First-principles data

When the gas-phase reaction Ti(NMe2)3(OiPr) → Ti(NMe2)3(OH) + propene is calculated with r2SCAN-D4//PBE0-D3(BJ) (remark: not checked against measurements), the reaction enthalpy at 298 K is 75.7 kJ/mol.